First-principles data

| Formula | Space group | System | Method | Result |
|---|---|---|---|---|
| W2ReO9 | #65 | ε_[100] = +0.75%, uniaxial | PBE | distance from Re to its farthest first-shell neighbor 1.910 angstrom; mean lateral strain ε_lat -0.257 % |
| SnReSe4 | #10 | pressurized to 1 GPa | rev-vdW-DF2 | distance from Re to its farthest first-shell neighbor 2.541 angstrom; ΔV/V_0 -3.405 % |
| ReSb4 | #2 | -1% biaxial strain parallel to (100) | PBEsol | distance from Re to its farthest first-shell neighbor 2.711 angstrom; strain along the (100) plane normal 0.680 % |
| ScTaV2Re2 | #44 | pressurized to 4 GPa | PBEsol | distance from Re to its farthest first-shell neighbor 2.564 angstrom; ΔV/V_0 -1.675 % |
| W2MoReS8 | #25 | ε_[100] = -0.75%, uniaxial | PBE+D3(BJ) | distance from Re to its farthest first-shell neighbor 2.403 angstrom; mean lateral strain ε_lat 0.181 % |
| YReRu2Si2 | #65 | ε_[100] = -1%, uniaxial | PBE | distance from Re to its farthest first-shell neighbor 2.714 angstrom; mean lateral strain ε_lat 0.240 % |
| Re3S4Cl | #2 | -1.5% biaxial strain parallel to (001) | PBE+D3(BJ) | distance from Re to its farthest first-shell neighbor 2.657 angstrom; strain along the (001) plane normal 1.261 % |
| W2Re2S4TeSe3 | #6 | pressurized to 1.5 GPa | PBE+D3(BJ) | distance from Re to its farthest first-shell neighbor 2.946 angstrom; ΔV/V_0 -2.644 % |
| La3ReO8 | Cmcm | - | PBEsol | distance from Re to its farthest first-shell neighbor 1.951 angstrom |